Computed values

Calculations on a surface F atom (bonded to Hf; 0.5 Å below the adsorbate-free surface's top heavy atom) beside intact adsorbed iPrOH on fluorinated monoclinic HfO2(-111), with 18.3 F per nm² (coverage 0.76 per nm²) with r2SCAN+rVV10 (remark: the surface is metastable, as it has a lower form; a bond of the surface opens) yield a bond length F-Hf of 1.91 Å.